Calculated properties

near-interface interstitial H atom in the SiO2-on-GaN(1-100) stack, distance to interface 1 = 0.1 Å, in a-SiO2, CN(O) = 1 at q = +1, CN(Si) = 1 at q = -1 by HSE06 (remark: one site in one model; one charge is only metastable; the H stays a proton, with its electrons on the stack's own atoms; its depth differs with its charge; this method missed its lab check; includes rebonding) → vertical charge transition level above the GaN VBM (charge 0 → +1) 0.46 eV, Franck-Condon relaxation energy in charge state +1 after the vertical transition from 0 3.01 eV, configuration-coordinate difference ΔQ between the +1 and 0 charge states 10.5 amu^½ Å
Ga vacancy near the interface of coherently strained Al0.5Ga0.5N on GaN(0001), 6.2 Å inside GaN from its Ga-polar (0001) interface with Al0.5Ga0.5N (interface 1), bonded to 4 N by HSE06 (remark: one site in one model; this method missed its lab check) → vertical charge transition level above the GaN VBM (charge -1 → -2) 2.43 eV, Franck-Condon relaxation energy in charge state -2 after the vertical transition from -1 0.60 eV, vertical charge transition level above the GaN VBM (charge -2 → -1) 1.29 eV, Franck-Condon relaxation energy in charge state -1 after the vertical transition from -2 0.54 eV, configuration-coordinate difference ΔQ between the -1 and -2 charge states 1.8 amu^½ Å
interstitial H near Si3N4-covered polar faces of GaN, Si3N4 on N-face GaN(000-1), interface 2, 2.5 Å deep in the GaN, 1 N neighbours for q = +1, 2 Ga for q = -1 by HSE06 (remark: one site in one model; a metastable level; the H stays a proton, with its electrons on the stack's own atoms; this method missed its lab check; includes rebonding) → vertical charge transition level above the GaN VBM (charge -1 → 0) 0.86 eV, Franck-Condon relaxation energy in charge state 0 after the vertical transition from -1 1.94 eV, configuration-coordinate difference ΔQ between the 0 and -1 charge states 10.4 amu^½ Å
a Ga vacancy near the interface of pseudomorphic Al0.25Ga0.75N on GaN(0001), 6.1 Å into the Al0.25Ga0.75N from interface 2, the N face, (000-1), of GaN against Al0.25Ga0.75N, at a site bonded to 4 N by HSE06 (remark: one site in one model; this method missed its lab check) → vertical charge transition level above the GaN VBM (charge -2 → -3) 2.81 eV, Franck-Condon relaxation energy in charge state -3 after the vertical transition from -2 0.73 eV, vertical charge transition level above the GaN VBM (charge -3 → -2) 1.53 eV, Franck-Condon relaxation energy in charge state -2 after the vertical transition from -3 0.56 eV, configuration-coordinate difference ΔQ between the -2 and -3 charge states 1.6 amu^½ Å